First-principles data

crystal  space group  case  theory  remark  result
AsSBr  #2  -  PET-OMat-S+D3(BJ) (machine-learned potential)  doubtful: the cell is unstable against strain in DFT  shear modulus (Hill average) 8.89 GPa; Young's modulus (Hill average) 23.36 GPa; Poisson's ratio (Hill average) 0.313
In3SbSeS  #63  -  r2SCAN  -  volume 25 Å³/atom
TiPtCuAl  F-43m  -  MACE-MPA-0 (machine-learned potential)  -  bulk modulus 164 GPa
YZnMgSi2  #47  -  PET-MAD-S 1.6 (machine-learned potential)  -  highest zone-centre vibration of the computed cell 469.6 cm⁻¹
La4S2TeSeH4  C2/m  -  HSE06  -  calculated smallest direct gap 2.878 eV
magnesium hafnate  #63  -  r²SCAN+D3(BJ)  -  volume 11 Å³/atom
Ni2CoCr  #123  keeping the CrCoPt2 lattice  HISS  doubtful: it relaxed to a cell whose proportions differ from the given one's by over 8%  calculated band gap 0.0 eV
TiNbRu3Ga  Amm2  -1.5% uniaxial strain along [001]  PBEsol  -  density of states within about 0.2 eV of the Fermi level 0.209 states/eV per atom; energy relative to the unstrained cell 2.803 meV/atom; uniaxial stress, positive in tension -4.081 GPa
MgCdSnS3  P3m1  -  PBEsol  -  bulk modulus 74 GPa
MgScInAl  Pmmm  -  r2SCAN  -  formation energy -0.4 eV/atom
La3YAg4Te8  P1  -  optB88-vdW  doubtful: it includes the strain energy of another functional's geometry  formation energy -1.0 eV/atom
Zn4BeSe4Te  #8  -  PBEsol  doubtful  mean electronic relative permittivity 7.547; long-wavelength refractive index (mean over directions) 2.747